Simulation summary

PET-MAD-S 1.6 (machine-learned potential) gives HgMg3S3Se in Cm, #8 a shear modulus (Hill average) of 18.37 GPa, a Young's modulus (Hill average) of 49.53 GPa, a Poisson's ratio (Hill average) of 0.348, a longitudinal speed of sound in a polycrystal of 4.546 km/s, a transverse speed of sound in a polycrystal of 2.195 km/s and an elastic Debye temperature of 253.2 K.